{"formula": "cubic Ca3InO", "sg": "Pm-3m", "case": "hafnium dopant on a calcium site (Hf_Ca), on 1 of 21 sublattice sites", "xc": "r²SCAN", "substitution energy [eV]": 0.7}
{"formula": "trigonal La9Al3O2", "sg": "P-3m1", "case": "carbon dopant on an oxygen site (C_O), on 1 of 4 sublattice sites", "xc": "GGA-PBEsol", "substitution energy [eV]": 5.2}